Compound & Space group & System & Method & Remark & Result \\
\hline
w-Al$_{0.67}$Sc$_{0.33}$N:In with In at 8.33% of cation sites & - & unstressed single-domain crystal, disorder represented by a single Al$_{28}$Sc$_{16}$In$_4$N$_{48}$ quasirandom cell & LDA & not checked against measurements & piezoelectric tensor element e33 2.61 C m⁻²; piezoelectric tensor element e31 -0.76 C m⁻²; piezoelectric tensor element e15 -0.29 C m⁻²; piezoelectric modulus e$_{31}$,f of a laterally clamped film -2.59 C m⁻² \\
a-InGaZnO$_4$ obtained at a quenching rate of 3 K ps⁻¹ & - & 13 non-hydroxyl O atoms (those within 4 Å of the defect) at interstitial H (charge +1; as a hydroxyl; nearest metals Ga at 2.3 Å, Ga at 2.6 Å, In at 2.8 Å, In at 3.1 Å and In at 3.1 Å) & r2SCAN & not checked against measurements; a learned potential made the glass; without the cell's charged background, about 0.2 eV higher per unit of positive charge & average initial-state O 1s core-level binding energy shift relative to the same atoms in the defect-free structure 0.12 eV \\
the reaction Al(CH3CH(CH2)CH3)3F* → Al(CH3CH(CH2)CH3)3* + F* on Al/Ir-terminated IrAl(110) & - & - & r2SCAN+rVV10//rev-vdW-DF2 & the same calculation in rev-vdW-DF2 missed its lab check; a bond is so stretched that an adsorbate may be little more than its pieces; the barrier may be far too high, as the path may not begin at the reactant's lowest pose & E$_a$ from the adsorbed reactant 1.21 eV \\
the reaction Al(CH3CH(CH2)CH3)3* + TiCpCl3* → Al(CH3CH(CH2)CH3)3Cl* + TiCpCl2* on Al-terminated Al3Ti(110) & - & - & RPBE//rev-vdW-DF2 & only an estimate, as no saddle converged & activation energy relative to the separately adsorbed reactants 0.75 eV \\
Zn and Ti co-doped wurtzite Al$_{0.75}$Sc$_{0.25}$N (8.33% and 8.33% of cation sites, respectively) & - & fully relaxed Al$_{28}$Sc$_{12}$Ti$_4$Zn$_4$N$_{48}$ supercell, one special quasi-random structure & r2SCAN+rVV10 & - & average Z*$_{Born}$(Zn) for directions perpendicular to c 1.90 e; mean transverse (Born) effective charge Z*$_T$ of Zn for displacement and polarization along c 2.03 e; average Z*$_{Born}$(N) for directions perpendicular to c -2.77 e; mean transverse (Born) effective charge Z*$_T$ of N for displacement and polarization along c -2.97 e \\
α-V$_3$S & - & DFT-r2SCAN optimised crystal structure & HSE06 & - & product of bulk resistivity and electron mean free path for current along a, with constant mean free path 32.7 ×10⁻¹⁶ Ω m²; c-axis ρ₀λ figure of merit in the constant-mean-free-path approximation 13.7 ×10⁻¹⁶ Ω m²; ρλ product (constant mean free path, from the direction-averaged conductivity) 22.3 ×10⁻¹⁶ Ω m² \\
Ag & Fm-3m & free-standing 0.98 nm diameter [111] nanowire, 31 atoms per repeat, 300 K, current along the wire & RPBE on rescaled r2SCAN geometries & not checked against measurements & ballistic conductance G$_b$ with E$_F$ shifted by -0.2 eV 3.21 G₀; ballistic conductance G$_b$ with E$_F$ shifted by -0.1 eV 5.79 G₀; ballistic conductance G$_b$ with E$_F$ shifted by +0.1 eV 4.94 G₀; ballistic conductance G$_b$ with E$_F$ shifted by +0.2 eV 4.96 G₀ \\
gaseous AlOF & - & name: fluorooxoaluminium & PBE0-D3(BJ)//ωB97X-D3(BJ) & not checked against measurements & ionisation energy (vertical) 10.41 eV; adiabatic ionization potential 10.16 eV; EA (vertical) 1.20 eV; EA (adiabatic) 1.71 eV; VDE of the anion 2.40 eV \\